First-principles data

We ran HSE06 on Al-site Hf complexed with Al-site Hf in sapphire (Al2O3) (charge 0, spin 1, about Ci symmetry, nucleus: Al with 6 O at 1.83 to 1.99 Å, 2.9 Å from the atom with the most spin, mean of 2 alike) (remark: the ground state is unsure; the isotropic part lacks core polarization) and found that its a_iso(²⁷Al) is 4.33 MHz and its axial part b of the aluminum-27 hyperfine interaction (A∥ = A_iso + 2b) is 0.37 MHz.
We ran r2SCAN on HSE06 geometries on B on Al's site next to O on N's site in wurtzite AlN in P63mc (charge 0, spin 1/2, about Cs symmetry, nucleus: Al with 4 N at 1.88 to 1.93 Å and 1 B at 2.46 Å, 2.46 Å from the atom with the most spin, mean of 2 alike) (remark: the isotropic part lacks core polarization) and found that its a_iso(²⁷Al) is -12.1 MHz and its axial part b of the aluminum-27 hyperfine interaction (A∥ = A_iso + 2b) is 5.53 MHz.